Crystal, Symmetry, Method, Result
TaPtCu, Imm2, r²SCAN, ρλ along the worst axis 28.4 ×10⁻¹⁶ Ω m²
Sc₃SbTe₂, C2/c, r²SCAN+rVV10, average Bader charge of Sc 1.54 e; average Bader charge of Sb -1.77 e; average Bader charge of Te -1.43 e
V₁₂Co, R3̄m, r²SCAN, V 3d PDOS per atom integrated over occupied states 4.0; band center ε_3d − EF of occupied V states -1.54 eV; Co 3d PDOS per atom integrated over occupied states 7.8; band center ε_3d − EF of occupied Co states -2.48 eV
La₂NbO₅, I4/m, r²SCAN, elastic stiffness constant C11 240 GPa; elastic stiffness constant C12 87.6 GPa; elastic stiffness constant C13 77.1 GPa; elastic stiffness constant C33 199 GPa; elastic stiffness constant C44 40.6 GPa; elastic stiffness constant C66 62.9 GPa
YPt₃B, P2₁/m, r²SCAN, theoretical Eg 0.00 eV
Ag₃Zn₅, Cmmm, r²SCAN, optical absorption per unit volume of a small spherical particle in water between 400 and 700 nm 11 μm²/μm³; optical absorption per unit volume of a small spherical particle in water between 700 and 1350 nm 2.1 μm²/μm³
Sc₂Zr₄In₃N₃, C2/c, r²SCAN, density of states at the Fermi level 0.25 per eV per atom
Fe₂Zn₅, P4/mbm, r²SCAN, ρλ along the worst axis 29.0 ×10⁻¹⁶ Ω m²
cubic potassium hexachlorotellurate, -, r²SCAN+rVV10 shifted to the HSE06 gap, direct optical absorption onset E_onset at 10 μm⁻¹ 3.50 eV; direct contribution to the absorption coefficient at 589 nm 0.00 per μm; limiting efficiency of a 0.5-micrometre-thick solar cell based on the direct absorption spectrum 1.4 %
LaNi₉Si₂, I4₁/amd, r²SCAN, La 5d PDOS at EF (states/eV/La atom) 0.24; La 4f PDOS at EF (states/eV/La atom) 0.041; Ni 3d PDOS at EF (states/eV/Ni atom) 0.55; Si 3p PDOS at EF (states/eV/Si atom) 0.17
SrMg₁₁Rh, C2/m, r²SCAN, bulk modulus B0 42 GPa
C2H6S2, P21/c, r²SCAN+rVV10, theoretical Eg 3.92 eV
Al5As3S3, Pmm2, r²SCAN shifted to the HSE06 gap, long-wavelength refractive index 2.49; high-frequency relative permittivity 6.18; n(589 nm) 2.64; optical anisotropy Δn in the long-wavelength limit 0.017; birefringence value (Δn) at λ = 589 nm 0.026; direct optical absorption onset E_onset at 1 μm⁻¹ 3.29 eV
C₇H₆ClN₅Zn, Cc, r²SCAN+rVV10, main component Vzz of the EFG tensor at Zn -1.24 ×10²¹ V/m²; Zn-site field-gradient asymmetry parameter 0.26; Zn quadrupolar coupling constant CQ (absolute value) 3.65 MHz; highest pure quadrupole resonance frequency of zinc 1.08 MHz; main component Vzz of the EFG tensor at Cl 11.9 ×10²¹ V/m²; Cl-site field-gradient asymmetry parameter 0.13
Sc3CuIn3Si2, P-62m, r²SCAN, R at λ = 450 nm 51 %; R at λ = 550 nm 51 %; R at λ = 633 nm 55 %; R at λ = 650 nm 55 %
Ta2Nb2Ru, I4/mmm, r²SCAN, V/N 17.0 Å³ per atom